Compound	Symmetry	Case	Theory	Remark	Result
Ni3Au2In2	No. 166	-	DFT (PBEsol)	-	single-crystal elastic constant C33 186.9 GPa; single-crystal elastic constant C44 23.25 GPa; Hill-averaged Poisson ratio 0.400
AgIn2AsS2	No. 119	substitutional Te on the As site, on 1 of 5 sublattice sites	r2SCAN meta-GGA	-	a 4.227 angstrom; length of lattice vector c 17.83 angstrom; average of the 4 shortest interatomic distances from the doping site 2.876 angstrom; change in average atomic volume 2.550 %
ZrFeZn4	No. 216	substitutional Ru on the Fe site, on 1 of 4 sublattice sites	DFT (PBEsol)	-	DOS near EF (about ±0.4 eV) 0.218 states/eV per atom
Cd2Zn2S3Te	No. 160	(11-20)-oriented surface, 8.1 Å thin film	r2SCAN meta-GGA	-	specific surface energy 0.21 J/m²
BaH2TeO2F4	Pmn21	(100) surface, 8.2 Å film	HSE06 hybrid DFT	-	electron affinity (EA) 1.59 eV
Pt5Ni4Cu	No. 123	-	DFT-LDA	-	DOS near EF (about ±0.4 eV) 1.529 states/eV per atom; spin polarisation of the electronic states near the Fermi level -18.46 %; max. atomic spin moment ms 0.530 μ_B
V6Au	R-3	(10-10) surface, 9.7 Å film	DFT (PBEsol)	-	work function Φ 4.35 eV
CsLiHgTe2	I-4m2	Zn substituting for Li, 1 in 5	DFT (PBEsol)	-	substitution energy E_sub 1.96 eV
D022 NbAl3	I4/mmm	Mn substituting for Nb, 1 in 9	DFT (PBEsol)	-	substitution energy E_sub 1.36 eV
SrRh2Zn	No. 166	(11-20)-oriented surface, 10.9 Å thin film	r2SCAN meta-GGA	-	calculated band gap 0.00 eV
TiGe3O8	P2/m	neutral O interstitial, 48-atom cell, from the pure elements	DFT (PBEsol)	-	ΔEf 2.38 eV
GeTe2	No. 15	(001)-oriented surface, 17.2 Å thin film	r2SCAN meta-GGA	-	specific surface energy 0.40 J/m²
ε-FeSi	P213	Ir substituting for Si, 6.25% Ir	BLYP	doubtful: the moment doesn't fit the electron count, so bands are partly filled on this k-mesh	net spin magnetisation per cell 13.89 μ_B; max. atomic spin moment ms 1.903 μ_B
Sr3SSe2	No. 164	(11-20)-oriented surface, 10.8 Å thin film	r²SCAN+D3(BJ)-ATM	-	ionisation energy 4.18 eV
Cd2Zn2STe3	No. 6	substitutional In on the Zn site (next to 4 Te), on 1 of 8 sublattice sites	DFT (PBEsol)	doubtful	substitution energy E_sub 0.92 eV
BeCu2Br4	I-42m	S substituting for Br, 1 in 20	DFT (PBEsol)	-	substitution energy E_sub 0.85 eV